Calculated properties

Task: estimate the r2SCAN ΔSCF on r2SCAN+rVV10 geometries result for a surface Hf atom (bonded to 7 O; 1.8 Å below the adsorbate-free surface's top heavy atom) beside reacted HCOOH (split into CHO2 (on Hf) and H (on O)) on monoclinic HfO2(-111) hydroxylated to 2.3 bridged and 2.3 terminal OH groups/nm² (adsorbed at a surface density of 0.76 × 10¹⁴ per cm²) (remark: its lab check passed, but had no case like this; its calibration, in a metal, may not carry over; other products may be lower; less sure for a transition metal in a compound).
Answer: core-level Hf 4f7/2 binding energy (from the vacuum level of the adsorbate-free surface, calibrated to one measured line) 21.51 eV

Q: What does transition-state theory on rev-vdW-DF2//r2SCAN+rVV10 give for the reaction Ru(tmm)(CO)3 → Ru(tmm)(CO)2* + CO* (Ru(tmm)(CO)3 = tricarbonyl(trimethylenemethane)ruthenium) at a full inhibitor layer of 1,3-dimethylimidazol-2-ylidene (bound by IMe → C5H7N2* + ½ H2; 3.4 per nm²) on bare copper(111) (supercell area 1.48 nm², p_gas = 10 Pa) (remark: not checked against measurements; an unconfirmed saddle; with estimated vibrations)?
A: The log10 of the net rate per site in s⁻¹, ignoring competing reactions (150 °C) is -16.9, the log10 of the net rate per site in s⁻¹, ignoring competing reactions (250 °C) is -13.9 and the log10 of the net rate per site in s⁻¹, ignoring competing reactions (350 °C) is -13.2.

Q: What does harmonic transition-state theory on RPBE//rev-vdW-DF2 give for the reaction Ru(CH3)Cp(CO)2* → RuCp(CO)2* + CH3* on Ru(0001) (remark: it probably has a faster way to split)?
A: The log10 of the forward rate constant in s⁻¹ (200 °C) is 9.2, the log10 of the forward rate constant in s⁻¹ (300 °C) is 9.9, the log10 of the forward rate constant in s⁻¹ (400 °C) is 10.3, the log10 of the backward rate constant in s⁻¹ (300 °C, per site at unit coverages) is -2.1 and the log10 of the reaction probability per collision from the gas (300 °C) is -5.7.

Q: What does rev-vdW-DF2 give for CH2 adsorbed on Si-terminated NbSi2(10-12) (remark: this method missed its lab check)?
A: The formation energy (against CH4(g) and H2(g)) is 0.44 eV.

Task: estimate the HSE result for a Si dangling bond (backed by three Si, a model of the Pb1 centre) near the interface of (001) silicon with a SiO2 overlayer (0.6 Å into the Si from interface 2, total charge 0, reaction: Si-H + HF → Si-F + H2) (remark: one path at one site in one model; not checked against measurements).
Answer: energy of the initial state relative to the neutral passivated site alone and HF in the gas 0.03 eV, energy of the transition state relative to the neutral passivated site alone and HF in the gas 1.66 eV and reaction energy from separated reactants to separated products -0.73 eV

Task: estimate the ωB97M-V//ωB97X-D3(BJ) result for the gas-phase dissociation SeHPh⁺ → SePh⁺ + H (remark: not checked against measurements).
Answer: dissociation energy at 0 K 3.15 eV

Task: estimate the HSE result for an O–Ge defect pair (O_i–Ge_Zr) in monoclinic ZrO2 (most favourable atomic arrangement for each defect charge) (remark: the supercell may bias an open shell's anisotropy; not checked against measurements).
Answer: slope of the formation energy with tensile biaxial strain in the (001) plane (charge +1, Fermi level at the valence band top) 51 meV/% and slope of the formation energy with tensile strain under uniaxial stress along [100] (charge +1, Fermi level at the valence band top) 58 meV/%

Q: What does HSE06-D3(BJ)//r2SCAN+rVV10 give for the reaction [C3H6Cl2Si]H* + RuO4 → [C3H6Cl2Si]ORuO2(OH)* at a full inhibitor layer of trichloro(propyl)silane (bound by Si(nPr)Cl3 + H* → SiC3H7Cl2* + HCl; 2.6 per nm²), less one molecule per cell, on amorphous Si3N4 with 4.3 NH2 and 4.3 NH per nm² (1.16 nm² cell) (remark: not checked against measurements; its edge-sharing tetrahedra may be unusually reactive; one patch of a glass that a learned potential made; the slab has a lower form)?
A: The reaction energy (from the separated reactants to the adsorbed products) is -1.82 eV.